{"formula": "Ba2TaSnO6", "sg": "P4/mmm", "case": "+2.4% biaxial strain in the (001) plane", "xc": "PBEsol", "strain normal to the (001) plane [%]": -1.411}
{"formula": "tetragonal N5NbTi3Zr", "sg": "I4mm", "case": "-1.5% isotropic strain within the (001) plane", "xc": "PBE", "strain normal to the (001) plane [%]": 0.763}
{"formula": "tetragonal Ga4LaPt4Y", "sg": "P4mm", "case": "-2% isotropic strain within the (001) plane", "xc": "PBEsol", "strain normal to the (001) plane [%]": 2.618}
{"formula": "tetragonal C3Ge2Si5", "sg": "I-4m2", "case": "+1.5% isotropic strain within the (001) plane", "xc": "r²SCAN", "strain normal to the (001) plane [%]": -1.299}
{"formula": "ZnBi2O6", "sg": "P42/mnm", "case": "+1% biaxial strain in the (001) plane", "xc": "PBE", "strain normal to the (001) plane [%]": -0.757}
{"formula": "tetragonal NbO6Sr2Ti", "sg": "P4/mmm", "case": "-3% isotropic strain within the (001) plane", "xc": "r²SCAN", "strain normal to the (001) plane [%]": 1.751}
{"formula": "tetragonal Cu2FN", "sg": "P-4m2", "case": "-2.4% isotropic strain within the (001) plane", "xc": "PBE", "strain normal to the (001) plane [%]": 1.771}
{"formula": "tetragonal FeMnPt6", "sg": "P4/mmm", "case": "+2% isotropic strain within the (001) plane", "xc": "PBE", "strain normal to the (001) plane [%]": -2.321}
{"formula": "tetragonal AgLaPb5", "sg": "P4/mmm", "case": "+1.5% isotropic strain within the (001) plane", "xc": "PBEsol", "strain normal to the (001) plane [%]": -2.022}
{"formula": "α-cristobalite-like CO2", "sg": "P41212", "case": "-3.6% biaxial strain in the (001) plane", "xc": "PBEsol", "strain normal to the (001) plane [%]": 2.233}
{"formula": "tetragonal ordered W0.5Mo0.5O3", "sg": "P4mm", "case": "+1% isotropic strain within the (001) plane", "xc": "PBEsol", "strain normal to the (001) plane [%]": -0.845}
{"formula": "tetragonal tantalum(III) nitride", "sg": "I4_1md", "case": "+1% isotropic strain within the (001) plane", "xc": "r²SCAN", "strain normal to the (001) plane [%]": -0.441}